DFT results

We ran r2SCAN+rVV10 on an O atom (in C6H18HfN3O3; bonded to H and O; donating an H bond to O) of the adsorbed product of the step O-Hf(NMe2)3* + O3 → O-Hf(NMe2)2(NMeCH2-OOOH)* (earlier: Hf(NMe2)4 binds at O-H and loses NMe2 as HNMe2) on surface-hydroxylated m-HfO2(-111) (2.3 OH_t and 2.3 OH_br per nm²) (surface coverage 0.76 nm⁻²) (remark: the product may have lower forms) and found that its bond length O-H is 0.99 Å, its bond length O-O is 1.40 Å, its hydrogen-bond length from H to its acceptor (donated to O) is 1.73 Å and its height above the adsorbate-free surface's top heavy atom is 1.4 Å. We ran r2SCAN+rVV10 on a surface O atom (bonded to H and Si, and to Al of the adsorbate; donating an H bond to O; 0.1 Å below the adsorbate-free surface's top heavy atom) beside the adsorbed product of the step O-AlMe2* + H → O-AlMe(CH2)* + H2 (earlier: AlMe3 monomer binds at O-H and loses Me as CH4) on α-cristobalite SiO2(101) with 4.9 single silanols per nm² (coverage 0.61 per nm²) (remark: the product may have lower forms) and found that its bond length O-H is 0.98 Å, its bond length O-Si is 1.68 Å, its bond length O-Al (to the adsorbate) is 1.99 Å and its hydrogen-bond length from H to its acceptor (donated to O) is 2.16 Å. We ran r2SCAN+rVV10 on a surface O atom (bonded to H and 2 Al; level with the adsorbate-free surface's top heavy atom) beside reacted H2S (split into SH (on Al) and H (on O)) on bare amorphous Al2O3 (coverage 0.90 per nm²) (remark: one small patch, and a learned potential made the glass; other products may be lower) and found that its bond length O-H is 0.96 Å, its shortest bond length O-Al is 1.83 Å and its longest bond length O-Al is 1.89 Å.